Q: What does mBJ give for tetragonal Mg5S2Se2Te [No. 119]?
A: The electron effective mass is 0.30 mₑ.

Task: estimate the r²SCAN result for hexagonal ZrSiC2 [No. 186].
Answer: electron effective mass 0.25 mₑ

Q: What does GGA-PBE give for cubic Hf2LaKO6 [No. 225]?
A: The electron effective mass is 3.31 mₑ.

Q: What does LDA give for tetragonal titanium dioxide (TiO2) [No. 137] (in the unit cell of HfO2)?
A: The electron effective mass is 0.66 mₑ.
As measured, unstrained TiO2 (anatase, I41/amd) has an electron mass of 1 m_e (smallest effective mass, slightly oxygen-deficient).

Q: What does GGA-PBEsol give for BAl2AsSb2 [Cm] (remark: doubtful: the gap is so narrow that the bands may be inverted)?
A: The electron effective mass is 0.25 mₑ.

Q: What does LDA give for rock-salt rubidium bromide [No. 225] (uniaxially strained by -3% along [001])?
A: The electron effective mass is 0.35 mₑ.

Q: What does GGA-PBE give for CsCl-type thallium iodide?
A: The electron effective mass is 0.31 mₑ.

Task: estimate the GLLB-SC result for tetragonal gold(I) chloride (AuCl) [No. 138] (remark: doubtful).
Answer: electron effective mass 1.83 mₑ

Task: estimate the GGA-PBE result for trigonal Tl2As2SnS6 [No. 147] (+1.5% strain along [0001], no Poisson relaxation).
Answer: electron effective mass 0.56 mₑ

Q: What does revPBE give for orthorhombic NbBiLi2O6 [No. 38] (remark: doubtful)?
A: The electron effective mass is 0.68 mₑ.

Q: What does GGA-PBE give for monoclinic indium niobate (InNbO4) [No. 13]?
A: The electron effective mass is 1.13 mₑ.

Task: estimate the GGA-PBE result for trigonal MgSrLi2P2O8 [No. 147].
Answer: electron effective mass 0.49 mₑ

Q: What does GGA-PBEsol give for half-Heusler CoZrSb (in the unit cell of ZrCoBi)?
A: The electron effective mass is 1.75 mₑ.

Task: estimate the GGA-PBE result for orthorhombic AuK2As [No. 63] (biaxial ε∥ = +1%, (001) plane).
Answer: electron effective mass 0.28 mₑ

Task: estimate the GLLB-SC result for InAlS3 [R3c] (+2% biaxial strain in the (0001) plane).
Answer: electron effective mass 0.20 mₑ

Task: estimate the GGA-PBEsol result for tetragonal AlGaSc3N5 [No. 107] (remark: doubtful: the gap is so narrow that the bands may be inverted).
Answer: electron effective mass 0.20 mₑ